First-principles data

compound  space group  system  theory  remark  result
the gas-phase reaction Al(CH3)2Cl → Al(CH3)2 + Cl  -  -  rev-vdW-DF2//PBE0-D3(BJ)  not checked against measurements  reaction enthalpy at 298 K 495.2 kJ/mol
Mg in place of one Ru atom 4.6 Å below the Ru(10-10) surface  -  -  r²SCAN+rVV10 on rescaled rev-vdW-DF2 geometries  the same calculation in rev-vdW-DF2 missed its lab check on pure metals  substitution energy (Mg taken from solid Mg, Ru returned to solid Ru) 0.68 eV
iridium  Fm-3m, cubic  cleavage fracture on (211) planes, interlayer spacing 0.78 Å at the cleavage plane  r2SCAN  -  traction (at a rigid opening of 0.15 Å) 26.0 GPa; traction (at a rigid opening of 0.3 Å) 37.8 GPa; traction (at a rigid opening of 0.45 Å) 41.2 GPa; traction (at a rigid opening of 0.6 Å) 40.0 GPa; traction (at a rigid opening of 0.8 Å) 35.9 GPa; traction (at a rigid opening of 1.05 Å) 30.1 GPa
amorphous HfO2 with 6.7 F per nm²  -  etch step *HfF4 + HCl(g) → *HfF4-Cl + H (on 1 O) (HCl splitting its H-Cl bond), at a site where one Hf atom starts bonded to O at 1.96, O at 2.03, O at 2.03, F at 2.16, F at 2.18, F at 2.25, F at 2.43 Å, 1.19 nm² cell  HSE06-D3(BJ)//r²SCAN+rVV10  not checked against measurements; one patch of a glass that a learned potential made; one site of one small amorphous model; other bonds change too; the product isn't quite the equation's; the surface is metastable, as it has a lower form  reaction energy (from the separated reactants to the product) -1.31 eV
splitting of chemisorbed Si3H8 into adsorbed SiH3SiH2SiH2 and a hydrogen adatom on Si-terminated Mo3Si(110)  -  -  harmonic transition-state theory on optB88-vdW//rev-vdW-DF2  the same calculation in rev-vdW-DF2 missed its lab check on barriers; an adsorbate has partly split; it probably has a faster way to split  log10 of the backward rate constant in s⁻¹ (300 °C, per site at unit coverages) 12.5
surface of dried amorphous SiO2, with exposed Si atoms under strain and 1.4 free OH per square nanometre  -  C atom (bonded to 2 H and 2 C; one of 2 alike) of intact adsorbed trimethyl(pyrrolidino)silane, θ = 0.69 nm⁻²  r²SCAN on r²SCAN+rVV10 geometries  one small patch, and a learned potential made the glass; the surface is metastable, as it has a lower form  Bader charge of C (ground state) 0.03 e; Bader charge of C (with the core hole, counting its charge) -1.08 e; adsorbate's gain of Bader electrons with the core hole (which overstates the charge transfer) 0.07; range of the initial-state C 1s shifts over the like atoms (highest less lowest) 0.27 eV
InP  F-43m  slip by 1/2[1-10] on (110)  r2SCAN  -  slip vector length 4.177 Å
gaseous GaMe2(OH)⁻  -  doublet, anion of: hydroxodimethylgallium  ωB97X-D3(BJ)  the ion is at best metastable  Hirshfeld charge on the Ga atom 0.06 e; least positive Hirshfeld charge on one methyl ligand -0.34 e; most positive Hirshfeld charge on one methyl ligand -0.33 e; Hirshfeld charge on the hydroxo ligand -0.39 e; Hirshfeld spin population on the Ga atom 0.71; lowest Hirshfeld spin population on one methyl ligand 0.10
gaseous Y(OH)3  -  name: trihydroxoyttrium  CCSD(T)//ωB97X-D3(BJ)  not checked against measurements; a structure keeps a stray imaginary mode  adiabatic electron affinity 0.38 eV; anion vertical detachment energy 0.55 eV
bare Al(111) slab  -  surface Al atom (bonded to 9 Al, and to Cl of the adsorbate; 0.2 Å above the adsorbate-free surface's top heavy atom) beside reacted SiH2Cl2 (split into ClH2Si (on Al) and Cl (on Al)), θ = 0.91 nm⁻²  PBEsol ΔSCF on r²SCAN+rVV10 geometries  its lab check passed, but had no case like this; other products may be lower  core-level Al 2p3/2 binding energy (from the Fermi level, calibrated to one measured line) 73.04 eV; core-level Al 2p3/2 binding-energy shift (relative to the substrate's own line) 0.39 eV
initially bare TiN(100), then modified (N replaced by 3 F: 5.6 per nm²)  -  recoil ejection of F from the surface, single recoil event of 8.328 eV, F knocked outward at 0° to the surface normal, starting 0.02 Å below the highest atom, 1 F-Ti bond to the substrate, 0.71 nm² supercell at 0 K  r²SCAN molecular dynamics  the fragment may still share charge with the slab where its flight was stopped  rise of the F (at 54.48 fs) 3.53 Å; rise of the F (at 66.41 fs) 4.07 Å
ordered In0.125Al0.875N  Cm, monoclinic  substitutional Ag on the In site, chemically ordered alloy  HSE06  -  zero phonon line (electron capture at charge -1) 2.11 eV; relaxation energy (electron capture at charge -1) 0.50 eV; mean phonon energy (electron capture at charge -1) 83 meV; lower bound on the Huang Rhys factor (electron capture at charge -1) 6.0; classical barrier to nonradiative capture (electron capture at charge -1) 1.29 eV; emission peak if radiative (electron capture at charge -1) 1.61 eV
gas-phase dissociative ionization e⁻ + SnMe3(dmp) → SnMe3 + dmp⁺ (rearranged) + 2 e⁻  -  dmp: 3-dimethylaminopropyl  PBE0-D3(BJ)//ωB97X-D3(BJ)  not checked against measurements  thermochemical threshold energy at 0 K 7.83 eV
wurtzite ZnO(10-10) (initially clean) at a coverage of 6.0 HF/nm²  -  lateral cell area of 1.34 nm²  r²SCAN+rVV10  a rebuilt layer, which a real surface needn't reach  shift of the vacuum level from the unmodified surface (against the potential deep in the slab) 0.83 eV
a-InGaZnO (In:Ga:Zn = 1:1:2)  -  O atom (neighbours Ga at 1.86 Å (which has 4 O), Zn at 1.93 Å (4 O), Zn at 1.98 Å (4 O), Zn at 2.27 Å (4 O); 2.73 Å from the defect) at an O vacancy (charge 0; the missing O was bonded to 1 Ga and 2 Zn; nearest metals Ga at 1.5 Å, Zn at 1.6 Å, Zn at 1.7 Å, Zn at 3.2 Å and Ga at 3.3 Å)  LAK on r²SCAN geometries  such values missed their lab check; a learned potential made the glass  quadrupole coupling C_Q of ¹⁷O -2.44 MHz; field-gradient asymmetry η 0.28
an adlayer of NO on Rh(111)  -  1.01 nm² cell  optB88-vdW//rev-vdW-DF2  -  mean adsorption energy per adsorbate (negative if bound) (1.0 per nm²) -2.60 eV; mean adsorption energy per adsorbate (negative if bound) (4.0 per nm²) -2.57 eV; mean adsorption energy per adsorbate (negative if bound) (6.0 per nm²) -2.55 eV; mean adsorption energy per adsorbate (negative if bound) (7.9 per nm²) -2.53 eV; mean adsorption energy per adsorbate (negative if bound) (9.9 per nm²) -2.39 eV; mean adsorption energy per adsorbate (negative if bound) (11.9 per nm²) -2.25 eV
H-loss channel forming SnHBr2⁻ in DEA to gaseous SnH2Br2  -  -  CCSD(T)//ωB97X-D3(BJ)  not checked against measurements  thermochemical threshold energy at 0 K -0.32 eV
gallium nitride  -  substitutional Co on the Ga site, charge 0, spin 2, about Cs symmetry, nucleus: Ga with 4 N at 1.94 to 1.95 Å, 3.18 Å from the atom with the most spin, mean of 2 alike, the higher in isotropic coupling's size of 2 such  DD-PBE0 on HSE06 geometries  -  quadrupole coupling eQVzz/h of ⁶⁹Ga -2.40 MHz; net spin on the atom (in its Voronoi cell) 0.011 electrons
N2_ad → 2 N_ad on Mo(110) with a preadsorbed O layer of 10.7 atoms nm⁻²  -  simulation cell of 1.12 nm² in the surface plane  rev-vdW-DF2  this method missed its lab check on clean surfaces' barriers; the layer rearranges into a higher form than its reference, and a lower one may exist; the layer has a lower arrangement that the search missed; the barrier may be far too high, as the path may not begin at the reactant's lowest pose  reverse activation barrier from the separately adsorbed products 3.69 eV
4H-SiC(000-1) with single-bilayer steps and hydrogen passivation everywhere but the reaction site  -  reaction C2H4(g) → C2H4* (addition to dangling bonds; one C atom bonds to each site) at two neighbouring atoms of a step's edge (bare Si and bare Si), 2.62 nm² slab cell  r²SCAN+rVV10  a structure isn't fully relaxed; its electronic state is in doubt  zero-point correction to the reaction energy (from the separated reactants to the product) 0.13 eV
W(110) (clean surface)  -  reaction [C8H20NSi]* + Hf(NMe2)4 → NMe2* + [C8H20NSi]Hf(NMe2)3* (Hf(NMe2)4 = tetrakis(dimethylamido)hafnium) at a full inhibitor layer of butyl(dimethylamino)dimethylsilane (bound by SiMe2(nBu)(NMe2) → SiC8H20N* + ½ H2; 2.0 per nm²), A = 1.48 nm², P = 10 Pa  transition-state theory on rev-vdW-DF2//r²SCAN+rVV10  not checked against measurements; from a constrained structure, not a true saddle; the final products' energy is unknown; with estimated vibrations  log10 of the net rate per site in s⁻¹, ignoring competing reactions (150 °C) -34.2; log10 of the net rate per site in s⁻¹, ignoring competing reactions (250 °C) -28.9; log10 of the net rate per site in s⁻¹, ignoring competing reactions (350 °C) -25.4
gas-phase reaction HCl + cyclo[OSiH2OSiH2OSiH2] → HOSiH2OSiH2OSiH2Cl  -  second reactant: a molecular model of a siloxane ring of three Si; surface modeled: silica  transition-state theory with Eckart tunneling on CCSD(T)//ωB97X-D3(BJ)  not checked against measurements; part of the path wasn't followed, so the barrier may be higher  log10 of the rate constant in cm³ molecule⁻¹ s⁻¹ (100 °C, high-pressure limit) -25.9; log10 of the rate constant in cm³ molecule⁻¹ s⁻¹ (200 °C, high-pressure limit) -23.1; log10 of the rate constant in cm³ molecule⁻¹ s⁻¹ (300 °C, high-pressure limit) -21.2; log10 of the rate constant in cm³ molecule⁻¹ s⁻¹ (400 °C, high-pressure limit) -19.9
C2H4 on CH3-terminated Si(111), all top-layer Si dangling bonds capped by CH3  -  not dissociated, surface concentration 0.87E14 cm-2  r²SCAN+rVV10  at best metastable, as a reacted form is lower in r2SCAN+rVV10  net Bader charge on the adsorbate 0.00 e; vacuum level shift on adsorption -0.01 eV
AlN(10-10), with one OH on each top Al and one H on each top N  -  surface O atom (bonded to H and Al, and to Hf of the adsorbate; donating an H bond to O; level with the adsorbate-free surface's top heavy atom) beside the adsorbed product of the step O-H* + HfCl4 → O-HfCl3* + HCl, coverage 1.08 per nm²  r²SCAN ΔSCF on r²SCAN+rVV10 geometries  its lab check passed, but had no case like this; the surface is metastable, as it has a lower form; the product may have lower forms  core-level O 1s binding energy (from the vacuum level of the adsorbate-free surface, calibrated to one measured line) 537.13 eV
(001)-oriented LaNiO3/P4mm-BaTiO3/LaNiO3 heterostructure with NiO2-terminated electrodes under short-circuit boundary conditions  -  tFE = 17 cation layers, BaO-terminated, cubic perovskite LaNiO3 strained to the FE lattice, sharp interfaces, single domain  RPBE on r²SCAN+rVV10 geometries  not checked against measurements; sensitive to spin; a band edge is near the Fermi level in r2SCAN+rVV10, so carriers may spill into the film  out-of-plane electric field in the film (negative if it opposes the polarization) -1.8 MV/cm
nickel monoaluminide  Pm-3m, cubic  unsupported 0.72-nm-thick nanosheet with (100) faces, made, thickness 5 atomic layers, two Al-terminated surfaces, plus an ordered top-side F adlayer, areal density 6.1 at./nm²  r2SCAN  -  density of states at the Fermi level (per atom of the conductor) 0.315 states/(eV atom)
amorphous InGaZnO4 (cooled at 3 K/ps)  -  O atom (bonded to 1 In, 1 Ga and 2 Zn at 2.00 to 2.36 Å), defect-free, quenched sample 3  LAK on r²SCAN geometries  such values missed their lab check; a learned potential made the glass  quadrupole coupling C_Q of ¹⁷O 2.25 MHz
gaseous SiMeEt⁺  -  doublet, cation of: ethyl(methyl)silicon  ωB97X-D3(BJ)  -  Hirshfeld charge on the Si atom 0.70 e; Hirshfeld charge on the methyl ligand 0.12 e; Hirshfeld charge on the ethyl ligand 0.18 e; Hirshfeld spin population on the Si atom 0.72; Hirshfeld spin population on the methyl ligand 0.13; Hirshfeld spin population on the ethyl ligand 0.16
gaseous RhOF  -  name: fluorooxorhodium  ωB97X-D3(BJ)  -  harmonic wavenumber (mode 1 of 4 in ascending order) 134 cm-1; harmonic wavenumber (mode 2 of 4 in ascending order) 137 cm-1; harmonic wavenumber (mode 3 of 4 in ascending order) 600 cm-1; harmonic wavenumber (mode 4 of 4 in ascending order) 958 cm-1
CH3CHCHC adsorbed on the (10-12) facet of NbSi2 with Si as the terminating layer  -  -  r²SCAN+rVV10//rev-vdW-DF2  the same calculation in rev-vdW-DF2 missed its lab check  formation energy (against CH4(g) and H2(g)) 3.44 eV
electron-attachment-induced dissociation of gaseous CuH into H⁻ and a neutral copper atom  -  -  CCSD(T)//ωB97X-D3(BJ)  not checked against measurements  thermochemical threshold energy at 0 K 2.02 eV
non-crystalline In-Ga oxide of metal composition In:Ga = 1:5  -  O atom (bonded to 1 In and 2 Ga; 2.95 Å from the defect) at an O vacancy (charge +2; the missing O was bonded to 3 Ga; nearest metals Ga at 2.0 Å, Ga at 2.2 Å, Ga at 2.3 Å, Ga at 3.2 Å and Ga at 3.9 Å)  r2SCAN  such values missed their lab check; a learned potential made the glass  quadrupole coupling C_Q of ¹⁷O 5.24 MHz; field-gradient asymmetry η 0.46